DFT results

1. F on O's site in amorphous InGaZnO4, at an O site originally bonded to Ga at 1.89 Å, Zn at 2.07 Å, In at 2.13 Å, Zn at 2.15 Å: HISS (remark: a learned potential made the glass; not checked against measurements; one site in one model) ΔE_rxn of O vacancy filling (½F₂ reference, charge 0 → +1, EF = EC, negative when favored) -4.20 eV, ΔE_rxn of O vacancy filling (½F₂ reference, charge +2 → +1, EF = EC, negative when favored) -4.60 eV
2. α-aluminum oxide (R3̄c), vacancy on the O sublattice, spin state with total moment 1 μB for defect charge -1 and 0 μB for defect charge -2: HISS (remark: one charge is never the lowest (negative U); such barriers missed their lab check, and real ones can be far lower) classical activation energy for electron capture at charge -1, from the CC diagram 0.09 eV, Marcus barrier for electron capture in charge state -1 0.09 eV
3. bare Cu(111), full inhibitor layer of 1-hexene (bound by BuCHCH2 → C6H11* + ½ H2), 1.48 nm² cell, 2.7 molecules per nm²: r2SCAN+rVV10 (remark: the full layer is unfavourable at 200 °C and 100 Pa) average length of the C–Cu bonds anchoring the molecules to the surface 2.12 angstrom, average Bader partial charge of the largest surface-bound fragment of a molecule -0.33 e, change in the cell's dipole moment from the uninhibited surface (positive if its positive end points outward) 1.14 e Å
4. free pair of neutral aluminum and iron atoms, lowest unrestricted SCF solution located: scalar-relativistic r2SCAN spin-squared expectation value ⟨S²⟩ at 0.15 Å 0.76, spin-squared expectation value ⟨S²⟩ at 0.2 Å 0.76, spin-squared expectation value ⟨S²⟩ at 0.25 Å 0.76, spin-squared expectation value ⟨S²⟩ at 0.3 Å 0.75, spin-squared expectation value ⟨S²⟩ at 0.35 Å 0.75, spin-squared expectation value ⟨S²⟩ at 0.4 Å 0.76
5. Al-doped tetragonal (P42/nmc) Hf₀.₅Zr₀.₅O₂ with Al on 6.25% of cation sites and compensating vacancies on 1.56% of O sites, lattice-matched to the polar phase's (111) plane under 0% biaxial strain, own minimum-energy orientation, cation disorder from a single Hf₁₅Zr₁₅Al₂O₆₃ SQS: r2SCAN+rVV10 (remark: this method missed its lab check; the tetragonal cell is distorted, and is tetragonal only on average; functionals disagree widely) average low-frequency dielectric constant at constant strain 46.8, clamped static out-of-plane κ for a fourfold axis about 55° to the film normal 34.9, lowest principal static κ at fixed strain 18.8, second-largest principal static permittivity at constant strain 39.9, greatest principal value of the static relative permittivity tensor at zero strain change 81.8
6. non-crystalline In–Ga–Zn oxide with [In]:[Ga]:[Zn] = 5:1:6, Zn atom (bonded to 4 O; 3.36 Å from the defect) at interstitial H (charge +1; as a hydroxyl; nearest metals Zn at 2.6 Å, Zn at 2.6 Å, In at 2.6 Å, Zn at 2.8 Å and Zn at 2.8 Å): HSE06 on r2SCAN geometries (remark: such values missed their lab check; a learned potential made the glass; includes a lasting rearrangement of the glass) ⁶⁷Zn quadrupole coupling constant (C_Q) -14.4 MHz
7. rutile GeO2 (P42/mnm), vacancy of Ge next to a vacancy of O, charge -1, spin 1/2, about Cs symmetry, nucleus: Ge with 6 O at 1.74 to 1.96 Å, 1.91 Å from the atom with the most spin: DD-PBE0 on HSE06 geometries (remark: the isotropic part lacks core polarization) ⁷³Ge Fermi contact hyperfine interaction 10.2 MHz, ⁷³Ge dipolar hyperfine constant T (A∥ = a_iso + 2T) 0.34 MHz
8. Ru(0001)-p(2×2)-O (θ = 1/4, hcp sites), C atom (in C6H18N3Sn; bonded to 3 H and N; C-N 1.41 Å) of reacted Sn(NMe2)4 (split into C6H18N3Sn (on Ru) and C2H6N (on Ru)), surface coverage 0.99 nm⁻²: r2SCAN ΔSCF on r2SCAN+rVV10 geometries (remark: not checked against measurements; other products may be lower) C 1s core-level shift (CLS) from C bonded to 3 H and one N in the isolated Sn(NMe2)4 molecule, aligned to the vacuum level by adding the adsorbate-free slab's work function -0.73 eV, C 1s core-level shift in the initial-state approximation, referenced to C with 3 H and one N as bonded neighbors in gaseous Sn[N(CH3)2]4, with the pre-adsorption work function added 1.86 eV, final-state (screening) part of the C 1s shift (relative to C bonded to 3 H and N in gaseous Sn(NMe2)4, after adding the adsorbate-free surface's work function) -2.59 eV
9. diffusion of the Al self-interstitial along the Σ5 (310)[001] symmetric tilt grain boundary in CsCl-type IrAl: PBEsol (remark: not checked against measurements; may depend on the cell's width) [13̄0] migration barrier 3.13 eV, migration barrier along the easiest direction, referenced to bulk 0.77 eV, migration barrier in the easiest direction minus the bulk's, plus the segregation energy -6.95 eV
10. interstitial H near the interface of SiO2 on Si(001) under 1.5% biaxial tension, 0.4 Å into the amorphous SiO2 from interface 1, bonded to 1 Si at charge +1, bonded to 1 H at charge -1, Fermi level at the VBM of Si, against H2 molecules: HISS (remark: one site in one model; includes a wider rearrangement of the stack; not checked against measurements) ΔHf (q = +1) -0.28 eV
11. gas-phase dissociation Mo(CO)4(PMe3)⁺ → Mo(CO)3(PMe3) + CO⁺: ωB97M-V//ωB97X-D3(BJ) (remark: not checked against measurements; far from the other functionals) D(0 K) 8.81 eV
12. polar orthorhombic (Pca21) HfO2 with Si on 6.25% of the cation sites, (001) film at -1% biaxial strain, one quasi-random Hf30Si2O64 cell: r2SCAN+rVV10 (remark: not checked against measurements) lattice parameter a 5.217 angstrom, cell length b 4.938 angstrom, lattice parameter c 5.046 angstrom
13. the reaction W(CH3)* → W(CH2)* + H* on Si-terminated tetragonal WSi2(112): rev-vdW-DF2 (remark: this method puts whole depositions too far uphill) reaction energy with each species adsorbed separately 0.00 eV
14. α-cristobalite SiO₂(101) slab with single (Q3) silanols at a coverage of 4.9 nm⁻², C atom (in C9H24HfN3O3; bonded to H, N, C and O) of the adsorbed product of the step O-Hf(NEtMe)3* + O3 → O-Hf(NEtMe)2(NMeCHMe-OOOH)* (earlier: Hf(NEtMe)4 binds at O-H and loses NEtMe as HNEtMe), surface coverage 0.61 nm⁻²: PBEsol ΔSCF on r2SCAN+rVV10 geometries (remark: not checked against measurements; the product may have lower forms) C 1s binding energy shift relative to C bonded to 2 H, N and C in gas-phase Hf(NEtMe)4 1.46 eV
15. hydroxylated monoclinic ZrO₂(1̄11) with 4.5 bridging OH nm⁻², reaction MoCp2H2 → MoH(C5H5)2* + H* (MoCp2H2 = bis(cyclopentadienyl)dihydridomolybdenum), surface cell area 1.33 nm², p = 10 Pa: transition-state theory on rev-vdW-DF2//r2SCAN+rVV10 (remark: this method missed its lab check on sticking probabilities; includes a rearrangement of the surface; with estimated vibrations) log10 k_fwd (k_fwd in s⁻¹, adsorbed reactant) at 250 °C -8.7
16. ferroelectric orthorhombic hafnia, La incorporated on the Hf sublattice, using elemental reference phases for the atomic chemical potentials: r2SCAN with HSE06 band edges (remark: not checked against measurements) midgap formation energy 1.81 eV, most stable charge state with the Fermi level at midgap -1 e
17. wurtzite AlN doped with 8.33% La on the cation sites, with the dopants aligned in continuous columns along the c axis, unstrained Al₄₄La₄N₄₈ supercell: r²SCAN (remark: the same calculation in r2SCAN+rVV10 missed its lab check) in-plane optical dielectric constant (perpendicular to c) 4.66, εzz^∞ (z ∥ c) 4.73
18. dissociation of gaseous BeO into Be and O atoms: CCSD(T)//ωB97X-D3(BJ) (remark: not checked against measurements) energy required to break the bond at T = 0 K 4.43 eV
19. O vacancy near the amorphous SiO₂/amorphous InGaZnO₄ interface, d = 4.2 Å from interface 1 into a-InGaZnO₄, first shell 1 Ga / 2 In: HISS (remark: one site in one model; a nearby site is lower; a lower state of another sort isn't counted; not converged with the cell's size; a lower structure may be missing; the same calculation in HSE06 missed its lab check) U_eff (q = +1) -0.53 eV
20. tetragonal (P42/nmc) Hf0.5Zr0.5O2 with Gd on 12.5% of the cation sites, Ge on 6.25% of the cation sites and compensating vacancies on 3.12% of the O sites, stress-free, one quasi-random Hf13Zr13Gd4Ge2O62 cell: PBEsol (remark: not checked against measurements) ⟨ε∞⟩ 5.20
21. wurtzite ZnO (P63mc), Al on Zn's site: r2SCAN with HSE06 band edges + a hydrogenic model with r2SCAN's band mass (remark: the host's gap may be too narrow; this method missed its lab check) (+1/0) defect level above the top of the valence band 2.51 eV, (+1/0) defect level below the bottom of the conduction band 0.03 eV; vs experimental value: ZnO (P63mc): defect level below the conduction band 0.053 eV (for Al, donor, two-electron satellite photoluminescence), defect level below the conduction band 52 meV (for Al, donor, Zn site)
22. gas-phase reaction cyclo[CH(CH3)CH2CH2CH2CH2] → cyclo[C(CH3)CH2CH2CH2CH2] + H: ωB97M-V//PBE0-D3(BJ) (remark: not checked against measurements) ΔH_rxn at 298 K 392.2 kJ mol⁻¹
23. MoIr3 (P63/mmc), r2SCAN structure: LAK average carrier speed at the Fermi level 5.78 ×10⁵ m/s
24. gas-phase ion-pair formation e⁻ + C5Me5H → C5Me5⁺ + H⁻ + e⁻, parent molecule: pentamethylcyclopentadiene: r2SCAN-D4//ωB97X-D3(BJ) (remark: not checked against measurements) thermochemical threshold at 0 K 8.98 eV